Computed values

ScCu3In2O6 in C2/m (+1.5% uniaxial strain along [010], other dimensions held) was studied in GGA-PBEsol, where its calculated band gap equals 0.86 eV.